First-principles data

MoCo$_{2}$, slab model of the (001) surface, ~8 Å thick ({0001} of the parent hexagonal lattice), outermost Co replaced by Al / GGA-PBEsol / workfunction: 4.60 eV
Sc2FeAg (P4/mmm), (110) surface, 4.4 Å film / r²SCAN (remark: doubtful) / workfunction: 3.01 eV
(100) LaFe$_{2}$PN surface (Cmcm), 3.7 Å thick film / SOGGA / workfunction: 3.35 eV
V$_{5}$W$_{4}$Ru, slab model of the (101) surface, roughly 9 Å in thickness, a {510} face of the cubic parent, outermost vanadium substituted with niobium / GGA-PBEsol / workfunction: 3.89 eV
(001) CaLaSi$_{2}$ surface (Cmcm), 13.1 Å thick film / GGA-PBEsol / workfunction: 3.78 eV
(100) ScRh$_{2}$Si surface (I4/mmm), 8.2 Å thick film / HSE / workfunction: 3.84 eV
(010) NiSn$_{2}$ surface (Pnma), 6.0 Å thick film / HISS / workfunction: 4.36 eV
PtPd2Ge4 (R-3m), (11-20) surface, 9.8 Å film / GGA-PBEsol / workfunction: 4.71 eV
(11-20) LaNbSi$_{3}$ surface (P6$_{3}$/mmc), 12.4 Å thick film / GGA-PBEsol / workfunction: 4.35 eV
(110) Ti$_{4}$RuCoCu$_{2}$ surface (P4mm), 10.8 Å thick film / r²SCAN (remark: doubtful) / workfunction: 4.37 eV
(0001) TaRu$_{3}$ surface (P6$_{3}$/mmc), 6.5 Å thick film / r2SCAN+D3(BJ)-ATM / workfunction: 4.61 eV
(11-20) GaAl$_{5}$ surface (P-6m2), 4.3 Å thick film / MS0 (remark: doubtful) / workfunction: 4.22 eV
(010) SrZn$_{2}$Al$_{5}$ surface (Immm), 14.6 Å thick film / r²SCAN / workfunction: 4.00 eV
GdPdBi, (110) film, about 12 Å thick, with La for the outermost Gd / r²SCAN / workfunction: 3.17 eV
(100) Cu$_{7}$GaSi$_{2}$ surface (I4/mmm), 5.9 Å thick film / DFT-LDA / workfunction: 4.87 eV
(010) CoCu$_{3}$ surface (C2/m), 6.1 Å thick film / WC / workfunction: 4.32 eV
Ta2W9Mo, (10-10) film, about 8 Å thick ({211} on the underlying cubic axes), with Nb for the outermost W / GGA-PBEsol / workfunction: 3.76 eV
(11-20) Ba$_{2}$Pd$_{6}$AlSb surface (R-3m), 6.8 Å thick film / r²SCAN (remark: doubtful: the cells may differ in a second way, such as a distortion that only some of them made, so their differences needn't come from the stated change) / workfunction: 3.86 eV
(100) Ca$_{4}$PdIn surface (C2/c), 8.5 Å thick film / r2SCAN+rVV10 / workfunction: 2.57 eV
HfTaNb$_{2}$S$_{8}$, two-dimensional crystal / r2SCAN+SOC / workfunction: 5.63 eV
MnPSe$_{4}$ (C2/m), two-dimensional crystal, 2-layer slab / rVV10 / workfunction: 5.34 eV
(10-10) Y$_{3}$MnAl$_{3}$Si$_{2}$ surface (P-62m), 17.7 Å thick film / r²SCAN (remark: not the ground state) / workfunction: 2.96 eV
(100) La$_{3}$Co surface (Pnma), 6.9 Å thick film / GGA-PBEsol / workfunction: 2.91 eV
(001) V$_{2}$Mo$_{2}$C$_{3}$ surface (C2/m), 5.1 Å thick film / mBEEF / workfunction: 3.75 eV
HfRuCoAl (F-43m), (110) surface, 8.6 Å film / HSE / workfunction: 4.14 eV
(101) MnAl surface (P4/mmm), 8.5 Å thick film / HISS (remark: doubtful) / workfunction: 4.60 eV
(010) Ba$_{6}$Mg$_{2}$In surface (Fmmm), 14.9 Å thick film / GGA-PBEsol / workfunction: 2.50 eV
In$_{2}$Sb$_{2}$S$_{3}$Te$_{3}$ (Pm), two-dimensional crystal, 2-layer slab / r2SCAN+rVV10 (remark: doubtful) / workfunction: 5.22 eV
NbMoS$_{2}$Se$_{2}$ (C2/m), two-dimensional crystal, 2-layer slab / rVV10 / workfunction: 5.89 eV
MgLa2Al (P4/mmm), (110) surface, 8.0 Å film / r2SCAN+D3(BJ)-ATM (remark: doubtful: the cells may differ in a second way, such as a distortion that only some of them made, so their differences needn't come from the stated change) / workfunction: 3.25 eV
(11-20) LaPtPdIn surface (P-6m2), 6.9 Å thick film / r2SCAN+SOC / workfunction: 3.50 eV
(100) Pd$_{2}$Au$_{2}$Bi surface (P4/mbm), 7.2 Å thick film / r²SCAN (remark: doubtful: the cells may differ in a second way, such as a distortion that only some of them made, so their differences needn't come from the stated change) / workfunction: 4.11 eV